First-principles data

Calculations on the reaction CoCp(CO)2 → Co(C5H5)(CO)* + CO (neutral ligand's displacement) on α-cristobalite SiO2(101) with single silanols (one OH per surface Si) at 4.9 per nm² (1.63 nm² surface cell) with transition-state theory on r²SCAN+rVV10 (remark: not checked against measurements; the products lie above the transition state) yield a log10 k (s⁻¹) for barrier crossing from the adsorbed state, 300 °C of -2.8 and a log10 k (s⁻¹) for barrier crossing from the adsorbed state, 400 °C of -0.4.

Calculations on the etch step (*N)Si(OH)3 + H2O(g) + H2O(g) → *NH + H2O(g) + Si(OH)4(g) (H2O breaking the last Si-N back bond, with a second H2O as the proton's relay; once the site has reacted with 2 H2O) on NH2/NH-terminated β-Si3N4(0001) (6.0 NH2/nm², 6.0 NH/nm²) (1.50 nm² surface cell) with transition-state theory on HSE06-D3(BJ)//r²SCAN+rVV10 (remark: r2SCAN+rVV10 missed its lab check on barriers) yield a log₁₀ of the surface reaction rate constant k (s⁻¹) from the adsorbed state at 25 °C of -20.3, a log₁₀ of the surface reaction rate constant k (s⁻¹) from the adsorbed state at 250 °C of -6.1 and a log₁₀ of the surface reaction rate constant k (s⁻¹) from the adsorbed state at 600 °C of 1.5.